DFT results

With HSE, we obtain for GdSb$_{17}$As$_6$S$_{36}$ (space group Pm) a computed energy gap of 1.39 eV.
With r²SCAN, we obtain for PtBa$_{35}$O$_{36}$ (space group Amm2) a formation energy of -2.68 eV/atom.